DFT results

| compound | system | method | remark | result |
|---|---|---|---|---|
| an O vacancy near the interface of amorphous SiO2 on amorphous InGaZnO4 (model 2) | 2.1 Å into the amorphous InGaZnO4 from interface 2, at a site bonded to 1 Ga + 2 In + 1 Zn | HSE06 | one site in one model; one charge is only metastable; the glass itself may hold the carrier; not converged with the cell's size; a lower structure may be missing; this method missed its lab check | (+2/0) charge transition level above the VBM of amorphous InGaZnO₄ 3.41 eV; conduction band minimum of amorphous InGaZnO₄ minus the (+2/0) charge transition level -0.79 eV; (+2/0) charge transition level above the VBM of amorphous SiO₂ 4.15 eV; conduction band minimum of amorphous SiO₂ minus the (+2/0) charge transition level 3.32 eV |
| W on Ga's site with added H near the interface of amorphous Al2O3 on amorphous InGaZnO4 | 0.5 Å into the amorphous InGaZnO4 from interface 1 | HISS | one site in one model; a metastable level in HSE06; the glass itself may hold the carrier; the passivant doesn't stay bonded at the defect; includes a wider rearrangement of the stack; the same calculation in HSE06 missed its lab check | (+3/+2) charge transition level above the VBM of amorphous InGaZnO₄ 3.09 eV |
| oxygen vacancy near the a-HfO₂/a-InGaZnO₄ interface | 6.3 Å into the amorphous InGaZnO4 from interface 1 | HSE06 | one site in one model; a metastable level; includes a wider rearrangement of the stack; this method missed its lab check | (+1/0) charge transition level above the VBM of amorphous InGaZnO₄ 1.60 eV |